DFT results

low-cristobalite SiO2(101) (single-silanol coverage: 4.9 nm⁻²), those unreacted O-H bonds that were held in place (2 per cell) around the step Ge-O-H* + HfCl4 → Ge-O-HfCl3* + HCl (earlier: GeCl4 binds at O-H and loses Cl as HCl, then H2O replaces the grafted group's Cl with OH, releasing HCl (three times)), 1.6 nm² cell | finite-field PBEsol (remark: not checked against measurements; the product may have lower forms; each bond is taken as a local mode) | sum of the infrared intensities of their stretching vibrations after the step, for light polarized along the surface normal 15 km/mol